Simulation summary

DFT-r2SCAN predicts that Zr3Ag4 (I4/mmm) has a plasma energy of 3.31 eV, a v<sub>F</sub>,rms of 4.54 ×10⁵ m/s, a λ × ρ<sub>0</sub> of 21.3 ×10⁻¹⁶ Ω m², a ħω_p,min of 2.28 eV, a maximum plasma frequency of 3.72 eV and a ρλ product along the best axis of 16.9 ×10⁻¹⁶ Ω m².